Zr4CoPd in P4/mcc, (101) facet, slab thickness = 6.2 Å
functional: HSE12
remark: doubtful: it includes the strain energy of another functional's geometry
surface energy per unit area: 1.79 J m⁻²